We ran r2SCAN+D4 on the (010) surface of Sr5AgO6 (space group C2/m) (5.3 Å film) and found that its work function is 1.97 eV.
When the (110) Co4Fe surface (space group I4/m, tetragonal) (13.2 Å thick film) is calculated with DFT (PBEsol), the magnetic moment is 1.93 μB per atom.
We ran DFT (PBEsol) on Te substituting for As in Al6N3P2As (space group Pm) (1 in 4) and found that its substitution energy is 1.10 eV.
When SnPbCdZnRb4 (space group Cm, monoclinic) is calculated with vdW-DF3-opt1 (remark: doubtful: it includes the strain energy of another functional's geometry), the formation energy is -0.20 eV per atom.
We ran r2SCAN meta-GGA on substitutional cadmium on the antimony site (Cd_{Sb}) (site 2 of 2) in CaSb (space group P-62m, hexagonal) (1 out of 18) and found that its lattice constant a is 8.366 Å, its lattice constant c is 6.505 Å, its mean distance from the doped site to its 8 nearest neighbours is 3.289 Å and its change in volume per atom is 0.588 %.
We ran r2SCAN+rVV10 on Ir substituting for Si in beta-Sr2SiO4 (space group P21/c) (1 in 4) (remark: doubtful) and found that its computed widest gap near the Fermi level is 1.660 eV.
We ran r2SCAN meta-GGA on substitutional iron on the cobalt site (Fe_{Co}) (next to 6 Co, 5 Ni and 1 Pd) in Ni4PdCo3 (space group Pm, monoclinic) (1 out of 12) and found that its density of states within about 0.4 eV of the Fermi level is 0.936 states/eV per atom, its spin polarisation near the Fermi level is -69.99 %, its net spin moment of the cell is 36.47 μB and its largest spin moment on one atom is 3.120 μB.
We ran r2SCAN meta-GGA on the (110) surface of UTi2O6 (space group C2/m) (3.4 Å film) and found that its electron affinity is 3.57 eV.
We ran PET-OMAD-S (machine-learned potential) on ZnYPS (space group R-3m, rhombohedral) (remark: doubtful: it includes the strain energy of another functional's geometry) and found that its formation energy is -1.20 eV per atom.
When a nanosheet of orthorhombic tin selenide (space group Pnma, orthorhombic) (3-layer-thick film) is calculated with MS2, the electron effective mass is 0.17 electron masses.
When the (010) Ti2HfN2 surface (space group Immm, orthorhombic) (6.1 Å thick film) is calculated with HSE06 hybrid DFT, the density of states within about 0.2 eV of the Fermi level is 0.326 states/eV per atom.
We ran r2SCAN meta-GGA on substitutional tin on the zinc site (Sn_{Zn}) (site 1 of 3) in Ga3InZn4Ca2 (space group C222, orthorhombic) (1 out of 12) and found that its density of states within about 0.4 eV of the Fermi level is 0.283 states/eV per atom.
When CuYSe2 (space group P2/m, monoclinic) is calculated with PET-OMat-S (machine-learned potential), the shear modulus (Hill average) is 27.85 GPa, the Young's modulus (Hill average) is 71.00 GPa, the Poisson's ratio (Hill average) is 0.275, the longitudinal speed of sound in a polycrystal is 4.027 km/s, the transverse speed of sound in a polycrystal is 2.244 km/s and the elastic Debye temperature is 260.4 K.
When the (110) surface of Sr2PtH6 (space group Cmce) (10.3 Å film) is calculated with HSE06 hybrid DFT, the ionization energy is 4.45 eV.
When substitutional phosphorus on the oxygen site (P_{O}) (site 2 of 4) in bronze-phase titanium dioxide (1 out of 24) is calculated with r2SCAN meta-GGA (remark: doubtful: the cell isn't fully relaxed), the net spin moment of the cell is 1 μB and the largest spin moment on one atom is 0.377 μB.
When In3Pt4Sc (space group C2/m, monoclinic) is calculated with r2SCAN meta-GGA, the density is 13.40 g/cm³, the mean distance to the nearest neighbour is 2.738 Å and the mean distance from Pt to its 8 nearest neighbours is 2.846 Å.